{"compound": "AgInV₂O₆", "space_group": "P4/mmm, No. 123", "method": "rSCAN", "remark": "doubtful: it includes the strain energy of another functional's geometry", "ΔH_f [eV atom⁻¹]": -1.85}
{"compound": "MgCdZn₂Te₄", "space_group": "Cm, No. 8", "system": "ε_biax = +1.5% in the (001) plane", "method": "GGA-PBEsol", "mean atomic volume [Å³/atom]": 31.0}
{"compound": "PbAl₂HfO₆", "space_group": "Imm2, No. 44", "method": "MACE-MPA-0+D3(BJ) (machine-learned potential)", "lowest optical phonon frequency at Γ (imaginary shown as negative) [cm^-1]": -176.0}
{"compound": "WTiRu₂O₈", "space_group": "P2/m, No. 10", "method": "GGA-PBEsol", "unit cell dimension a [Å]": 4.748, "unit-cell edge length b [Å]": 2.828, "unit-cell edge length c [Å]": 9.464, "density ρ [g/cc]": 7.340, "mean NN distance [Å]": 1.940, "lattice parameter β (conventional cell) [deg]": 90.54}
{"compound": "In₆TeSSe₄", "system": "two-dimensional crystal, +0.8% in-plane uniaxial strain perpendicular to the shortest lattice vector", "method": "GGA-PBEsol", "remark": "doubtful", "E_vac − E_CBM [eV]": 4.25}
{"compound": "SiSnO₄", "space_group": "Cmmm, No. 65", "method": "GGA-PBEsol", "electron effective mass m* [m0]": 0.27}
{"compound": "GeSn₂", "space_group": "P3̄m1, No. 164", "system": "external pressure of 1.5 GPa", "method": "GFN1-xTB (tight binding)", "mean atomic volume [Å³/atom]": 29.5}
{"compound": "ScGe2TaS6", "space_group": "Fm-3m", "method": "PET-OMAD-S (machine-learned potential)", "mean atomic volume [Å³/atom]": 21.9}
{"compound": "graphite (C)", "space_group": "P6₃/mmc, No. 194", "system": "ε_biax = -0.8% in the (0001) plane", "method": "DFT-LDA", "lowest optical phonon frequency at Γ (imaginary shown as negative) [cm^-1]": 46.79}
{"compound": "SiGe₅N₈", "space_group": "Pm, No. 6", "system": "ε_biax = +1.5% in the (010) plane", "method": "GLLB-SC", "remark": "doubtful", "directionally averaged hole effective mass (harmonic mean) [m0]": 3.002}
{"compound": "InBr₃", "system": "two-dimensional crystal", "method": "HSE06@PBE", "E_vac − E_CBM [eV]": 4.00}
{"compound": "Cr2HfCN2", "space_group": "I4/mmm", "method": "SevenNet-l3i5 (machine-learned potential)", "remark": "not the ground state", "Hill-averaged shear modulus G_H [GPa]": 135.1, "modulus of elasticity (Hill average) [GPa]": 348.0, "elastic modulus C11 [GPa]": 445.2, "elastic modulus C12 [GPa]": 249.2, "elastic modulus C13 [GPa]": 131.8, "elastic modulus C33 [GPa]": 550.9}